First-principles data

Task: estimate the r2SCAN+U result for O7P2RbTi in P2_1/c, #14.
Answer: electron effective mass at 6° from the normal to the ab plane 5.1 m_0, electron effective mass m_e* along the b direction 9.8 m_0 and electron effective mass m_e* at 6° from a 21 m_0

Q: What does r2SCAN give for NpZn3As3 in R-3?
A: The in-plane (ab) electron effective mass is 0.30 m_0 and the electron effective mass m_e* along the c direction is 1.0 m_0.

Task: estimate the r2SCAN+rVV10 result for In2ClF in P21/m.
Answer: electron effective mass m_e* along the b direction 0.20 m_0, effective mass of electrons in the [10−1] direction 0.39 m_0 and m_e* (9° from [101]) 0.70 m_0

Q: What does r2SCAN+U give for BO3V in P2_1/m, #11?
A: The effective electron mass at 4° to the c direction is 3.7 m_0, the electron effective mass m_e* along the b direction is 8.3 m_0 and the m_n* at 4° to the bc-plane normal is 17 m_0.

Task: estimate the r2SCAN result for HO6RbV2 in C2/c, #15.
Answer: m_e*[100] 2.5 m_0 and m_e* (⊥ ab) 4.5 m_0

Task: estimate the r2SCAN+rVV10 result for Br5IRb2Tc in I4mm, #107.
Answer: in-plane (ab) electron effective mass 1.4 m_0

Q: What does r2SCAN+rVV10 give for Cs3I4In in Cmmm, #65?
A: The electron effective mass m_e* along the c direction is 0.33 m_0, the m_e*[100] is 0.70 m_0 and the electron effective mass m_e* along the b direction is 6.9 m_0.

Task: estimate the r2SCAN+rVV10 result for PPdS in Pbcn, #60.
Answer: electron effective mass m_e* along the c direction 0.47 m_0, electron effective mass m_e* along the b direction 0.77 m_0 and m_e*[100] 4.4 m_0